DFT results

We ran r2SCAN on a freestanding 0.2 nm thick membrane with (11-20) surface orientation, made of trigonal Al3Cu2 (P-3m1) (1-atomic-layer slab) and found that its density of states at the Fermi level is 0.573 states/(eV atom).